According to rev-vdW-DF2, the reaction Ru(CH2CHCH2)2(cod)(g) + 39 O3(g) → Ru(s) + 14 CO2(g) + 39 O2(g) + 11 H2O(g) (cod: 1,5-cyclooctadiene) (remark: this method missed its lab check, putting depositions too far uphill) has a reaction energy (electronic) of -132.61 eV, a ΔG_rxn (200 °C, each gas at 1 bar) of -149.00 eV, a ΔG_rxn (300 °C, each gas at 1 bar) of -152.55 eV and a ΔG_rxn (400 °C, each gas at 1 bar) of -156.01 eV.

At the RPBE//rev-vdW-DF2 level, the reaction MoOCl4(g) + 3 SiH4(g) → Mo(s) + 2 SiCl2(g) + SiH3OH(g) + 4 H2(g) (remark: this method missed its lab check, putting depositions too far uphill) shows a reaction energy (electronic) of 0.01 eV, a ΔG_rxn (200 °C, each gas at 1 bar) of -2.06 eV, a ΔG_rxn (300 °C, each gas at 1 bar) of -2.48 eV and a ΔG_rxn (400 °C, each gas at 1 bar) of -2.89 eV.

According to optB88-vdW//rev-vdW-DF2, the reaction Rh(cod)Cp(g) + 13/4 chd(g) → Rh(s) + 65/12 C6H6(g) + 21/4 H2(g) (chd: 1,3-cyclohexadiene, cod: 1,5-cyclooctadiene) (remark: this method missed its lab check, putting depositions too far uphill) has a reaction energy (electronic) of -1.05 eV, a ΔG_rxn (200 °C, each gas at 1 bar) of -6.01 eV, a ΔG_rxn (300 °C, each gas at 1 bar) of -6.81 eV and a ΔG_rxn (400 °C, each gas at 1 bar) of -7.63 eV.

According to optB88-vdW//rev-vdW-DF2, the reaction IrF6(g) + 3/2 CH3OH(g) → Ir(s) + 3/2 CO(g) + 6 HF(g), per Ir atom deposited (remark: this method missed its lab check, putting depositions too far uphill) has a reaction energy (electronic) of -3.37 eV, a ΔG_rxn (200 °C, each gas at 1 bar) of -7.01 eV, a ΔG_rxn (300 °C, each gas at 1 bar) of -7.71 eV and a ΔG_rxn (400 °C, each gas at 1 bar) of -8.41 eV.